Au₂In₆Sn (P-3m1, trigonal), P-3m1 order with 17% unlike pairs
functional: DFT (PBE)
remark: doubtful: it includes the strain energy of another functional's geometry
energy relative to the P-3m1 ordering with 33% unlike pairs: -1.769 meV/atom

Zr₄Nb₂C₃N₃ (P-3m1, trigonal), P-3m1 order with 17% unlike pairs
functional: PET-OMat-S (machine-learned potential)
energy relative to the P-3m1 ordering with 33% unlike pairs: 10.67 meV/atom

K₂NaCl₃ (P-3m1, trigonal), P-3m1 order with 17% unlike pairs
functional: DFT (PBEsol)
remark: doubtful: it includes the strain energy of another functional's geometry
energy relative to the P-3m1 ordering with 33% unlike pairs: -0.057 meV/atom

BaCa₂F₆ (P-3m1, trigonal), P-3m1 order with 17% unlike pairs
functional: DFT (PBE)
remark: doubtful: it includes the strain energy of another functional's geometry
energy relative to the P-3m1 ordering with 33% unlike pairs: -3.966 meV/atom

Hf3S4Se2 (P3m1)
functional: B3LYP
remark: doubtful: it includes the strain energy of another functional's geometry
energy relative to the P-3m1 ordering with 33% unlike pairs: 0.092 meV/atom

TiTaNbC₃ (P3m1, trigonal)
functional: SevenNet-0 (machine-learned potential)
energy relative to the P-3m1 ordering with 33% unlike pairs: 3.172 meV/atom

Sc₂AlN₃ (P-3m1, trigonal), P-3m1 order with 17% unlike pairs
functional: r2SCAN meta-GGA
energy relative to the P-3m1 ordering with 33% unlike pairs: 5.445 meV/atom

In₂AlP₃ (P-3m1, trigonal), P3m1 order with 33% unlike pairs
functional: LAK
remark: doubtful: it includes the strain energy of another functional's geometry
energy relative to the P-3m1 ordering with 33% unlike pairs: -1.713 meV/atom